According to HSE06 ΔSCF on r²SCAN geometries, Ti on Mo's site next to a vacancy of S in 2H-MoS2 in P63/mmc (2H polytype, at the measured lattice, charge 0, atom: Mo with 5 S at 2.32 to 2.39 Å, 2.5 Å from the defect) (remark: such values missed their lab check, which had only other elements; the ground state's spin is unsure) has a Mo 3d XPS chemical shift relative to the defect-free host of -0.37 eV.